Simulation summary

- Cs3CuSe2 in R-3c: PBE formation enthalpy -0.9 eV per atom
- Cs18Cu5O6Te6 in P-1: r²SCAN (remark: the magnetic order is undecided) magnetization M 0.0 Bohr magnetons per atom
- rubidium hydroxide (RbOH) in P4mm: r2SCAN+rVV10 magnetization M 0.0 Bohr magnetons per atom
- MnCrSe2Br in Pnma: r2SCAN+rVV10 V/N 22 Å³ per atom